intermetallic Mg2MnGa3 (Cmcm, No. 63)
functional: r2SCAN
modulus of rigidity: 42 GPa
E: 103 GPa

Nb3GeC (Cmcm)
functional: r2SCAN
modulus of rigidity: 111 GPa
E: 285 GPa

NiBe2 (Fddd)
functional: r2SCAN
modulus of rigidity: 79 GPa
E: 205 GPa

β-As2Te3 (R-3m)
functional: r2SCAN+rVV10
modulus of rigidity: 23 GPa
E: 55 GPa

intermetallic GaAl3 (Pm-3m, No. 221)
functional: r2SCAN+rVV10
modulus of rigidity: 24 GPa
E: 66 GPa

intermetallic LiCa3Ga3 (C2/m, No. 12)
functional: r2SCAN
modulus of rigidity: 19 GPa
E: 50 GPa

MoRe3 (Fm-3m)
functional: r2SCAN
modulus of rigidity: 130 GPa
E: 349 GPa

intermetallic Zr6Mn7 (C2/m, No. 12)
functional: r2SCAN+rVV10
modulus of rigidity: 59 GPa
E: 144 GPa